Computed values

Compound & Symmetry & System & Functional & Remark & Result \\
\hline
clean (010) face of orthorhombic NiSi (Pnma, shortest axis b) & - & C atom (in C8H13Pt; bonded to H, 2 C and Pt; one of 4 alike) of reacted Pt(MeCp)Me3 (split into C8H13Pt (on Si) and CH3 (on Si)), coverage 0.89 per nm² & RPBE ΔSCF on r2SCAN+rVV10 geometries & not checked against measurements; the thin slab distorts; the surface is metastable, as it has a lower form; other products may be lower; the hole is probably overscreened in this small cell; a charge-transfer final state, so the main line may lie higher & core-level C 1s binding-energy shift (relative to C bonded to H, 2 C and Pt in gaseous Pt(MeCp)Me3, 1.43, 1.43 and 2.33 Å from its heavy neighbours, after adding the adsorbate-free surface's work function) -0.70 eV \\
aqueous-phase silicon–nitrogen bond scission by H$_3$PO$_4$ in silicon oxynitride modeled as the Si(NHSiH$_3$)(OSiH$_3$)(OH)-NHSiH$_3$ cluster & - & 3 further explicit waters, etchant at 1 mol/L, associative path & B3LYP-D4/C-PCM & this method missed its lab check; ωB97M-V's Si-N barriers are far below those from measured etch rates & Gibbs free energy at 25 °C of the upper point relative to the lower point (points taken from the ωB97M-V barrier) 44.6 kJ/mol \\
complex of one oxygen vacancy and 2 hydrogen atoms near the a-Al$_2$O$_3$/a-InGa$_3$Zn$_2$O$_8$ interface & - & 5.2 Å into the amorphous Al2O3 from interface 1 & HISS & one site in one model; one charge is only metastable; the passivant doesn't stay bonded at the defect; the same calculation in HSE06 missed its lab check & E$_t$ − E$_v$ (+4/+3), a-InGa$_3$Zn$_2$O$_8$ 5.05 eV \\
aluminum nitride (AlN) & - & hydrogen interstitial defect, with the pure elements as reservoirs & rev-vdW-DF2 with HSE06 band edges & not checked against measurements & formation energy (E$_F$ = E$_g$/2) 1.92 eV; equilibrium charge state for a mid-gap Fermi level 1 e \\
gaseous SbH2Br & - & name: bromodihydridoantimony & binary-encounter-Bethe (BEB) theory on Hartree-Fock orbitals with an ωB97M-V threshold & not checked against measurements & total ionization cross section at an incident electron energy of 10 eV 0.0633 Å²; total ionization cross section at an incident electron energy of 12 eV 0.668 Å²; total ionization cross section at an incident electron energy of 15 eV 2.37 Å²; total ionization cross section at an incident electron energy of 20 eV 4.90 Å²; total ionization cross section at an incident electron energy of 30 eV 7.80 Å²; total ionization cross section at an incident electron energy of 50 eV 9.47 Å² \\
diamond-cubic Ge & Fd-3m & Au on Ge's site, charge -1 & r2SCAN + T-matrix & not checked against measurements; rough, as its electronic state depends on the k-points; sensitive to a small gap between the defect's levels & ν$_{res}$ for phonon scattering 1.3 THz \\
product complex (PC) for IrCl(CO)$_3$ + CH$_3$OH → Ir(CH$_3$O)(CO)$_3$ + HCl (protolysis, gas phase) & - & singlet & ωB97M-V//ωB97X-D3(BJ) & not checked against measurements & 298 K enthalpy referenced to the isolated reactants 51.8 kJ/mol \\
one N atom replacing one O atom in a-InGaZnO$_4$ cooled at a rate of 3 K ps⁻¹ & - & at an O site originally bonded to Zn at 1.97 Å, In at 2.10 Å, In at 2.27 Å, In at 2.45 Å & HSE06 hybrid DFT & a learned potential made the glass; not checked against measurements, and a related check on crystals missed; a single hole may be bound too weakly; one site in one model & E$_{CBM}$ - E(1+/0) 0.89 eV; E$_{CBM}$ - E(0/1-) 0.73 eV; E(1+/0) - E$_{VBM}$ 1.67 eV; E(0/1-) - E$_{VBM}$ 1.82 eV \\